DFT results

| Compound | Space group | Theory | Result |
|---|---|---|---|
| Te2Se | P63mc | r2SCAN+rVV10 | distance to the next valence band 0.01 eV |
| Zr2Fe2Ir2GaAl | P-4m2 | r2SCAN meta-GGA | net magnetic moment 0.00 μB per atom |
| layered Na2Fe(PO4)F | - | r2SCAN+U | electrons per atom (filled shells, Fe 3d) 6.2; band centre from the valence band top (filled shells, Fe 3d) -3.46 eV; electrons per atom (filled shells, P 3p) 1.1; band centre from the valence band top (filled shells, P 3p) -6.57 eV; electrons per atom (filled shells, O 2p) 5.1; band centre from the valence band top (filled shells, O 2p) -4.37 eV |
| Pb3GaCl7 | C2/m | r2SCAN shifted to the HSE06 gap+SOC | refractive index at 589 nm (at 9° from c) 2.18; refractive index at 589 nm (nearly perpendicular to the bc plane) 2.24; refractive index at 589 nm (along b) 2.30 |